Simulation summary

DFT-HSE06 gives Co1 Mo4 Ru3 W2 in #38 (remark: doubtful: the cell and its end members may not have kept one structure) a ΔH_mix relative to WMo2Co2 (I4mm) and WMo2Ru2 (I4mm) of -86.10 meV/atom.